Compound  Case  Method  Remark  E_vac − E_VBM(bulk) averaged over both surfaces [eV]
free-standing HfO2 slab (parent phase: non-polar orthorhombic Pbcn, orientation: (100), cation layers: 8)  orientation given in the axes of a 4.9 × 5.7 × 5.2 Å cell, both faces clean  r2SCAN+rVV10  the same calculation in HSE06 missed its lab check; the k-mesh can miss a band edge  8.15